Ta in Im-3m, no. 229, (1 1 1)-oriented surface, film thickness 6.6 Å
functional: EAM (force field)
surface formation energy: 2.50 J/m²
measured: Ta (Im-3m): mean surface energy = 2.5 J/m² (at the melting point)